Simulation summary

Crystal  Space group  Case  Functional  Remark  Result
B1 lanthanum phosphide  -  +0.75% [001] uniaxial strain  PBE+D3  -  N(E) within ~0.2 eV of E_F 0.091 states/eV per atom; E_strain 0.676 meV per atom; longitudinal stress in uniaxial tension (+) or compression (−) 1.179 GPa
cubic rhenium trioxide  -  -  GGA-PBE  doubtful  N(E) within ~0.2 eV of E_F 0.216 states/eV per atom
AgCuAl2  Fm-3m, No. 225  -  DFT-LDA  -  N(E) within ~0.2 eV of E_F 0.373 states/eV per atom; mean Fermi speed 8.836 10⁵ m/s
B2 rhodium aluminide  -  -  GGA-PBEsol  -  N(E) within ~0.2 eV of E_F 0.266 states/eV per atom; mean Fermi speed 5.740 10⁵ m/s; direction-averaged ω_p 4.935 eV; direction-averaged ρλ 16.90 10⁻¹⁶ Ω m²